First-principles data

[rVV10] In4Se3S (Pm), neutral In interstitial, 32-atom cell, from the pure elements (remark: doubtful): defect formation enthalpy ΔHf = 1.5 eV
[HSE06] FeInZn3O6 (R3m), neutral O vacancy (site 5 of 6), 33-atom cell, from the pure elements (remark: not the ground state; doubtful: it includes the strain energy of another functional's geometry): defect formation enthalpy ΔHf = 4.2 eV
[OFR2] RuTiO3 (R-3), neutral C interstitial, 40-atom cell, from the pure elements (remark: doubtful: it includes the strain energy of another functional's geometry): defect formation enthalpy ΔHf = 3.7 eV
[r2SCAN+D3(BJ)] ZrBi2SrO6 (R3), neutral Zr vacancy, 40-atom cell, from the pure elements: defect formation enthalpy ΔHf = 12.3 eV
[PET-OMat-S (machine-learned potential)] IrRu7Si8 (Fmmm), neutral Si vacancy (next to 2 Ir and 6 Ru), 32-atom cell, from the pure elements: defect formation enthalpy ΔHf = 0.0 eV
[LDA] TiWB2 (Pmc21), neutral Ti-on-W antisite, 32-atom cell, from the pure elements (remark: doubtful: it includes the strain energy of another functional's geometry): defect formation enthalpy ΔHf = -0.7 eV
[r2SCAN] ordered Hf0.5Ti0.5NiSi (Pmn21), neutral Ni vacancy (12-fold site), 24-atom cell, from the pure elements: defect formation enthalpy ΔHf = 2.4 eV
[HSE06] ordered Hg0.75Zn0.25Se0.5Te0.5 (Pm), neutral Hg vacancy (site 2 of 3), 32-atom cell, from the pure elements: defect formation enthalpy ΔHf = 1.5 eV